## surface reaction Mo(NH₂)Br₄(ads) → Mo(NH₂)Br₃(ads) + Br(ads) on the Mo/N-terminated (001) plane of β-Mo₂N
rev-vdW-DF2 results
TS Mo···Br distance (bond cleavage): 3.04 angstrom
ν‡ (magnitude of the imaginary frequency, fixed slab): 33 cm⁻¹
transition-state net Bader charge of the adsorbate: -1.25 e
ZPE(TS) − ZPE(reactant state): -0.01 eV

## surface reaction MoOBr₂_ads → MoOBr_ads + Br_ads on single-crystal Mo(110)
rev-vdW-DF2 results
TS Mo···Br distance (bond cleavage): 3.47 angstrom
ν‡ (magnitude of the imaginary frequency, fixed slab): 46 cm⁻¹
transition-state net Bader charge of the adsorbate: -1.60 e
ZPE(TS) − ZPE(reactant state): 0.00 eV

## the reaction MoO2Br2* → MoO2Br* + Br* on Si-terminated Mo3Si(110)
rev-vdW-DF2 results
remark: it probably has a faster way to split
TS Mo···Br distance (bond cleavage): 4.01 angstrom
ν‡ (magnitude of the imaginary frequency, fixed slab): 34 cm⁻¹
transition-state net Bader charge of the adsorbate: -2.49 e
ZPE(TS) − ZPE(reactant state): -0.03 eV